Computed values

formula; space group; theory; energy of formation [eV/atom]
Au3Al2; R-3m; PBEsol; -0.28